Calculated properties

amorphous oxide of Ga and Zn in the atomic ratio 5:1, O atom (bonded to 1 Ga and 3 Zn; 3.99 Å from the defect) at interstitial H (charge -1; as a hydroxyl; nearest metals Ga at 2.3 Å, Ga at 2.4 Å, Ga at 2.6 Å, Ga at 2.7 Å and Zn at 3.1 Å)
functional: DFT (r2SCAN)
remark: such values missed their lab check; a learned potential made the glass; metals trap two of the electrons
quadrupole coupling C_Q of ¹⁷O: 2.41 MHz
field-gradient asymmetry η: 0.71

InGaZnO$_{4}$ (amorphous, quench rate = 3 K/ps), O atom (neighbours Ga at 1.86 Å (which has 4 O), Ga at 1.98 Å (6 O), In at 2.19 Å (6 O); 2.5 Å from the defect) at interstitial H (charge -1; as H on metal; nearest metals In at 1.8 Å, Zn at 2.5 Å, Ga at 2.9 Å, In at 3.1 Å and Ga at 3.1 Å)
functional: DFT (r2SCAN)
remark: such values missed their lab check; a learned potential made the glass; usually not the lowest form at this charge; includes a lasting rearrangement of the glass
quadrupole coupling C_Q of ¹⁷O: 5.33 MHz
field-gradient asymmetry η: 0.40

amorphous oxide of Ga and Zn in the atomic ratio 2:1, O atom (bonded to 2 Ga and 1 Zn; 2.55 Å from the defect) at an O vacancy (charge +2; the missing O was bonded to 2 Ga and 1 Zn; nearest metals Ga at 2.1 Å, Zn at 2.1 Å, Ga at 2.5 Å, Zn at 2.8 Å and Ga at 3.1 Å)
functional: LAK on r2SCAN geometries
remark: such values missed their lab check; a learned potential made the glass; includes a lasting rearrangement of the glass
quadrupole coupling C_Q of ¹⁷O: 6.02 MHz

amorphous In-Ga-Zn oxide (In:Ga:Zn = 3:1:1), O atom (bonded to 3 In and 1 Zn; 2.70 Å from the defect) at an O vacancy holding one H (charge -1; as H on metal; the missing O was bonded to 4 In; nearest metals In at 2.1 Å, In at 2.1 Å, In at 2.5 Å, In at 2.6 Å and In at 2.8 Å)
functional: LAK on r2SCAN geometries
remark: such values missed their lab check; a learned potential made the glass; it may ionize in a larger cell; metals trap two of the electrons, and in HSE06 such forms are almost never as stable as charge +1
quadrupole coupling C_Q of ¹⁷O: 2.20 MHz